With LAK on r2SCAN geometries, we obtain for an In atom (with a share of the trapped electrons; neighbours O at 2.09, 2.10 and 2.11 Å; nearest metal In at 2.74 Å; 1.82 Å from the defect) at an O vacancy (charge 0; the missing O was bonded to 3 In and 1 Zn; nearest metals In at 1.8 Å, In at 2.1 Å, Zn at 2.4 Å, In at 2.4 Å and Ga at 2.9 Å) in amorphous 3:1:1 indium-gallium-zinc oxide (remark: such values missed their lab check, which had only other elements; a learned potential made the glass) a QCC C_Q for In-115 of -216 MHz and an EFG asymmetry parameter η of 0.54. With LAK on r2SCAN geometries, we obtain for an In atom (with a share of the trapped electrons; neighbours O at 2.12, 2.16, 2.24 and 2.26 Å; nearest metal In at 2.92 Å; 2.81 Å from the defect) at interstitial H (charge -1; as a hydroxyl; nearest metals Zn at 2.5 Å, Zn at 2.6 Å, Zn at 2.6 Å, In at 2.7 Å and In at 2.8 Å) in amorphous In-Zn-O with In:Zn = 2:1 (remark: such values missed their lab check, which had only other elements; a learned potential made the glass; it may ionize in a larger cell; metals trap two of the electrons, and in HSE06 such forms are almost never as stable as charge +1; the sign means little, as η is near 1) a QCC C_Q for In-115 of -229 MHz and an EFG asymmetry parameter η of 0.82. Calculations on an In atom (bonded to 6 O; 3.94 Å from the defect) at interstitial H (charge +1; as a hydroxyl; nearest metals Zn at 2.4 Å, In at 2.5 Å, Zn at 2.5 Å, Ga at 2.6 Å and Zn at 2.7 Å) in amorphous 3:2:1 indium-gallium-zinc oxide with HSE06 on r2SCAN geometries (remark: such values missed their lab check, which had only other elements; a learned potential made the glass) yield a QCC C_Q for In-115 of 263 MHz. With HSE06 on r2SCAN geometries, we obtain for an In atom (bonded to 7 O; 3.93 Å from the defect) at an O vacancy (charge 0; the missing O was bonded to 3 In and 1 Zn; nearest metals In at 1.8 Å, Zn at 2.1 Å, In at 2.3 Å, In at 2.3 Å and Ga at 3.3 Å) in amorphous In-Ga-Zn oxide (In:Ga:Zn = 2:1:1) (remark: such values missed their lab check, which had only other elements; a learned potential made the glass; the sign means little, as η is near 1) a QCC C_Q for In-115 of 256 MHz. Calculations on an In atom (bonded to 5 O; 2.51 Å from the defect) at interstitial H (charge -1; as a hydroxyl; nearest metals In at 2.5 Å, In at 2.6 Å, In at 2.6 Å, In at 2.8 Å and In at 2.9 Å) in amorphous In-Zn-O with In:Zn = 5:1 with HSE06 on r2SCAN geometries (remark: such values missed their lab check, which had only other elements; a learned potential made the glass; it may ionize in a larger cell; metals trap two of the electrons, and in HSE06 such forms are almost never as stable as charge +1) yield a QCC C_Q for In-115 of -272 MHz. Calculations on an In atom (bonded to 5 O; to 6 O without the defect; 2.17 Å from the defect) at an O vacancy (charge 0; the missing O was bonded to 4 In; nearest metals In at 1.8 Å, In at 2.1 Å, In at 2.2 Å, In at 2.8 Å and In at 3.5 Å) in amorphous 4:1:1 indium-gallium-zinc oxide with HSE06 on r2SCAN geometries (remark: such values missed their lab check, which had only other elements; a learned potential made the glass; includes a lasting rearrangement of the glass; the sign means little, as η is near 1) yield a QCC C_Q for In-115 of -153 MHz. With r2SCAN with semicore states, we obtain for an In atom (bonded to 5 O at 2.04 to 2.36 Å) in amorphous In-Ga oxide (In:Ga = 1:1) (defect-free, quenched sample 6) (remark: such values missed their lab check, which had only other elements; a learned potential made the glass; the sign means little, as η is near 1) a QCC C_Q for In-115 of 275 MHz. Calculations on an In atom (bonded to 6 O; 3.91 Å from the defect) at an O vacancy with one H 3.1 Å away (charge -1; as H on metal; the missing O was bonded to 4 In; the metals nearest to the vacant site are In at 1.7 Å, In at 1.9 Å, In at 2.2 Å, In at 3.1 Å and In at 3.7 Å) in amorphous 10:1:1 indium-gallium-zinc oxide with HSE06 on r2SCAN geometries (remark: such values missed their lab check, which had only other elements; a learned potential made the glass; it may ionize in a larger cell; metals trap two of the electrons, and in HSE06 such forms are almost never as stable as charge +1) yield a QCC C_Q for In-115 of 182 MHz. Calculations on an In atom (bonded to 6 O at 2.14 to 2.26 Å) in amorphous In-Zn-O with In:Zn = 1:1 (defect-free, melt-quenched sample 5) with LAK on r2SCAN geometries (remark: such values missed their lab check, which had only other elements; a learned potential made the glass) yield a QCC C_Q for In-115 of -80 MHz. Calculations on an In atom (bonded to 5 O; 2.55 Å from the defect) at interstitial H (charge +1; as a hydroxyl; nearest metals In at 2.5 Å, In at 2.6 Å, Ga at 2.6 Å, Zn at 2.7 Å and In at 2.7 Å) in amorphous In-Ga-Zn oxide (In:Ga:Zn = 2:1:3) with LAK on r2SCAN geometries (remark: such values missed their lab check, which had only other elements; a learned potential made the glass) yield a QCC C_Q for In-115 of 250 MHz. Calculations on an In atom (bonded to 5 O; to 6 O without the defect; 2.44 Å from the defect) at an O vacancy with one H 2.1 Å away (charge -1; as H on metal; the missing O was bonded to 1 In, 1 Ga and 1 Zn; the metals nearest to the vacant site are Zn at 1.5 Å, Ga at 1.6 Å, In at 2.4 Å, Ga at 3.1 Å and Zn at 3.3 Å) in amorphous In-Ga-Zn oxide (In:Ga:Zn = 1:3:2) with r²SCAN (remark: such values missed their lab check, which had only other elements; a learned potential made the glass; the structure isn't a minimum in HSE06; metals trap two of the electrons, and in HSE06 such forms are almost never as stable as charge +1) yield a QCC C_Q for In-115 of -203 MHz and an EFG asymmetry parameter η of 0.50. With r²SCAN, we obtain for an In atom (bonded to 6 O; 3.82 Å from the defect) at interstitial H (charge -1; as H on metal; nearest metals Zn at 1.6 Å, In at 2.0 Å, In at 3.3 Å, In at 3.3 Å and Zn at 3.4 Å) in amorphous 5:1:6 indium-gallium-zinc oxide (remark: such values missed their lab check, which had only other elements; a learned potential made the glass; usually not the lowest form at this charge) a QCC C_Q for In-115 of 174 MHz and an EFG asymmetry parameter η of 0.34. Calculations on an In atom (neighbours O at 2.16, 2.20, 2.21, 2.22 and 2.49 Å; H at 1.81 Å; nearest metal Ga at 3.02 Å; 1.81 Å from the defect) at an O vacancy with one H 2.1 Å away (charge -1; as H on metal; the missing O was bonded to 1 In and 2 Ga; the metals nearest to the vacant site are Ga at 1.6 Å, Ga at 1.6 Å, In at 2.3 Å, Ga at 3.5 Å and Ga at 3.8 Å) in amorphous In-Ga-Zn oxide (In:Ga:Zn = 2:3:1) with r²SCAN (remark: such values missed their lab check, which had only other elements; a learned potential made the glass; metals trap two of the electrons, and in HSE06 such forms are almost never as stable as charge +1) yield a QCC C_Q for In-115 of -304 MHz and an EFG asymmetry parameter η of 0.28. Calculations on an In atom (bonded to 6 O; 2.79 Å from the defect) at interstitial H (charge -1; as a hydroxyl; nearest metals Zn at 2.5 Å, In at 2.8 Å, Zn at 2.9 Å, Zn at 3.1 Å and In at 3.1 Å) in amorphous In-Zn-O with In:Zn = 1:2 with r²SCAN (remark: such values missed their lab check, which had only other elements; a learned potential made the glass; it may ionize in a larger cell; metals trap two of the electrons, and in HSE06 such forms are almost never as stable as charge +1) yield a QCC C_Q for In-115 of -187 MHz and an EFG asymmetry parameter η of 0.89. With LAK on r2SCAN geometries, we obtain for an In atom (bonded to 5 O; 2.93 Å from the defect) at an O vacancy holding two H (charge +2; as one H on metal and a hydroxyl; the missing O was bonded to 1 In and 2 Ga; nearest metals Ga at 2.0 Å, Ga at 2.1 Å, In at 2.4 Å, In at 3.0 Å and Ga at 3.7 Å) in amorphous In-Ga oxide (In:Ga = 2:1) (remark: such values missed their lab check, which had only other elements; a learned potential made the glass) a QCC C_Q for In-115 of 162 MHz. Calculations on an In atom (bonded to 5 O; 3.19 Å from the defect) at interstitial H (charge -1; as H on metal; nearest metals In at 1.9 Å, In at 2.0 Å, Zn at 2.3 Å, Zn at 2.8 Å and In at 3.2 Å) in amorphous In-Ga-Zn oxide (In:Ga:Zn = 3:1:2) with HSE06 on r2SCAN geometries (remark: such values missed their lab check, which had only other elements; a learned potential made the glass; usually not the lowest form at this charge) yield a QCC C_Q for In-115 of -147 MHz. Calculations on an In atom (bonded to 5 O; 2.97 Å from the defect) at interstitial H (charge +1; as a hydroxyl; nearest metals In at 2.6 Å, Zn at 2.7 Å, In at 2.8 Å, Zn at 2.9 Å and In at 3.0 Å) in amorphous 1:2:1 indium-gallium-zinc oxide with r²SCAN (remark: such values missed their lab check, which had only other elements; a learned potential made the glass; the sign means little, as η is near 1) yield a QCC C_Q for In-115 of -261 MHz and an EFG asymmetry parameter η of 0.97. With r²SCAN, we obtain for an In atom (neighbours O at 2.02, 2.02, 2.07 and 2.16 Å; nearest metal Ga at 2.99 Å; 2.36 Å from the defect) at an O vacancy (charge +2; the missing O was bonded to 2 In, 1 Ga and 1 Zn; nearest metals Zn at 2.3 Å, Ga at 2.3 Å, In at 2.4 Å, In at 2.4 Å and Zn at 3.7 Å) in InGaZnO$_4$ quenched into the amorphous state at 3 K ps⁻¹ (remark: such values missed their lab check, which had only other elements; a learned potential made the glass) a QCC C_Q for In-115 of 440 MHz and an EFG asymmetry parameter η of 0.27. Calculations on an In atom (bonded to 5 O; to 6 O without the defect; 2.20 Å from the defect) at an O vacancy (charge 0; the missing O was bonded to 2 In and 2 Ga; nearest metals Ga at 1.5 Å, In at 1.8 Å, In at 2.2 Å, Ga at 2.5 Å and Ga at 3.7 Å) in amorphous In-Ga oxide (In:Ga = 1:2) with r²SCAN (remark: such values missed their lab check, which had only other elements; a learned potential made the glass) yield a QCC C_Q for In-115 of -181 MHz and an EFG asymmetry parameter η of 0.35. Calculations on an In atom (with a share of the trapped electrons; neighbours O at 2.13, 2.13, 2.21 and 2.27 Å; nearest metal In at 2.92 Å; 5.44 Å from the defect) at interstitial H (charge -1; as a hydroxyl; nearest metals In at 2.6 Å, In at 2.7 Å, In at 2.7 Å, In at 2.7 Å and In at 2.9 Å) in non-crystalline In$_2$O$_3$ with r²SCAN (remark: such values missed their lab check, which had only other elements; a learned potential made the glass; it may ionize in a larger cell; metals trap two of the electrons, and in HSE06 such forms are almost never as stable as charge +1) yield a QCC C_Q for In-115 of -154 MHz and an EFG asymmetry parameter η of 0.57. Calculations on an In atom (bonded to 6 O; 3.68 Å from the defect) at an O vacancy with one H 2.8 Å away (charge -1; as H on metal; the missing O was bonded to 3 In; the metals nearest to the vacant site are In at 1.9 Å, In at 2.0 Å, In at 2.5 Å, In at 3.1 Å and In at 3.2 Å) in amorphous In-Ga-Zn oxide (In:Ga:Zn = 4:2:3) with r²SCAN (remark: such values missed their lab check, which had only other elements; a learned potential made the glass; metals trap two of the electrons, and in HSE06 such forms are almost never as stable as charge +1) yield a QCC C_Q for In-115 of 265 MHz and an EFG asymmetry parameter η of 0.84. Calculations on an In atom (bonded to 5 O at 2.11 to 2.38 Å) in amorphous In-Ga oxide (In:Ga = 3:1) (defect-free, quenched sample 7) with LAK on r2SCAN geometries (remark: such values missed their lab check, which had only other elements; a learned potential made the glass; the sign means little, as η is near 1) yield a QCC C_Q for In-115 of 159 MHz. Calculations on an In atom (bonded to 5 O; 3.15 Å from the defect) at an O vacancy holding two H (charge +2; as one H on metal and a hydroxyl; the missing O was bonded to 4 Zn; nearest metals Zn at 1.9 Å, Zn at 1.9 Å, Zn at 2.1 Å, Zn at 3.2 Å and Zn at 3.4 Å) in amorphous In-Zn-O with In:Zn = 1:3 with r²SCAN (remark: such values missed their lab check, which had only other elements; a learned potential made the glass) yield a QCC C_Q for In-115 of -227 MHz and an EFG asymmetry parameter η of 0.46. With r²SCAN, we obtain for an In atom (bonded to 4 O; 3.29 Å from the defect) at interstitial H (charge -1; as H on metal; nearest metals Zn at 1.9 Å, In at 1.9 Å, Zn at 2.2 Å, Zn at 2.5 Å and Zn at 3.2 Å) in amorphous In-Ga-Zn oxide (In:Ga:Zn = 1:1:4) (remark: such values missed their lab check, which had only other elements; a learned potential made the glass; usually not the lowest form at this charge; includes a lasting rearrangement of the glass; the sign means little, as η is near 1) a QCC C_Q for In-115 of 81 MHz and an EFG asymmetry parameter η of 0.90. Calculations on an In atom (bonded to 5 O and 1 H; to 6 O without the defect; 2.15 Å from the defect) at an O vacancy holding two H (charge 0; as two H on metals; the missing O was bonded to 3 Ga; nearest metals Ga at 2.1 Å, Ga at 2.3 Å, Ga at 2.9 Å, Zn at 3.0 Å and Ga at 3.2 Å) in amorphous In-Ga-Zn oxide (In:Ga:Zn = 1:4:1) with LAK on r2SCAN geometries (remark: such values missed their lab check, which had only other elements; a learned potential made the glass; includes a lasting rearrangement of the glass) yield a QCC C_Q for In-115 of -180 MHz. Calculations on an In atom (bonded to 5 O; 3.31 Å from the defect) at an O vacancy (charge +2; the missing O was bonded to 3 Ga; nearest metals Ga at 1.6 Å, Ga at 2.4 Å, Ga at 3.1 Å, In at 3.3 Å and Ga at 3.6 Å) in amorphous In-Ga-O with In:Ga = 1:5 with HSE06 on r2SCAN geometries (remark: such values missed their lab check, which had only other elements; a learned potential made the glass; includes a lasting rearrangement of the glass) yield a QCC C_Q for In-115 of -195 MHz. Calculations on an In atom (bonded to 4 O; 2.99 Å from the defect) at interstitial H (charge -1; as H on metal; nearest metals Zn at 1.6 Å, Ga at 2.9 Å, In at 3.0 Å, Zn at 3.0 Å and In at 3.5 Å) in amorphous 2:1:2 indium-gallium-zinc oxide with r²SCAN (remark: such values missed their lab check, which had only other elements; a learned potential made the glass; usually not the lowest form at this charge) yield a QCC C_Q for In-115 of -310 MHz and an EFG asymmetry parameter η of 0.20.